Computed values

PBEsol on HSE06 geometries predicts that the Ca_{Ga}–Mg_{Ga} center in wurtzite GaN (charge 0, spin 1, about C1 symmetry, nucleus: Ga with 4 N at 1.92 to 1.96 Å, 4.02 Å from the atom with the most spin) (remark: the isotropic part lacks core polarization) has a gallium-69 contact hyperfine constant of -26.4 MHz and a b(⁶⁹Ga) (axial hf term, A∥ = a + 2b) of 1.08 MHz.
r²SCAN on HSE06 geometries gives the Ga_{As}–Ga_{As} center in zinc blende GaAs (F-43m) (charge -1, spin 1/2, about C1 symmetry, nucleus: Ga with 3 As at 2.45 Å and 1 Ga at 2.55 Å, 2.55 Å from the atom with the most spin) (remark: sensitive to the k-mesh; the isotropic part lacks core polarization; in a test radical the isotropic part was over 25% off the all-electron value) a gallium-69 contact hyperfine constant of 208 MHz and a b(⁶⁹Ga) (axial hf term, A∥ = a + 2b) of 54.9 MHz.
PBEsol on HSE06 geometries gives a Pb_{Ga} center in beta-Ga2O3 (charge 0, spin 1/2, on the Ga site with 6 O at a mean 2.00 Å, about Cs symmetry, nucleus: Ga with 6 O at 1.92 to 2.08 Å, 6.13 Å from the atom with the most spin, mean of 2 alike) (remark: this charge is never the stable one; the isotropic part lacks core polarization) a gallium-69 contact hyperfine constant of 23.4 MHz and a b(⁶⁹Ga) (axial hf term, A∥ = a + 2b) of 0.20 MHz.
DD-PBE0 on HSE06 geometries predicts that Mg on Ga's site next to a vacancy of P in zinc-blende GaP (F-43m) (charge -3, spin 1/2, about Cs symmetry, nucleus: Ga with 3 P at 2.42 to 2.51 Å and 1 Mg at 2.95 Å, with the most spin, mean of 2 alike) (remark: the isotropic part lacks core polarization) has a gallium-69 contact hyperfine constant of 1777 MHz and a b(⁶⁹Ga) (axial hf term, A∥ = a + 2b) of 28.3 MHz.
r²SCAN on HSE06 geometries predicts that the Ga_{Zr}–V_{O} center in baddeleyite (ZrO2) (charge 0, spin 1/2, on the O site with 3 Zr at a mean 2.09 Å, about C1 symmetry, nucleus: Ga with 5 O at 1.91 to 2.10 Å, part of the defect, 4.29 Å from the atom with the most spin) (remark: this charge is never the stable one; the isotropic part lacks core polarization; in a test radical the isotropic part was over 25% off the all-electron value) has a gallium-69 contact hyperfine constant of 521 MHz and a b(⁶⁹Ga) (axial hf term, A∥ = a + 2b) of 12.0 MHz.